compound	space group	method	calculated band gap [eV]
orthorhombic AlPTe4	I222	r2SCAN meta-GGA	0.0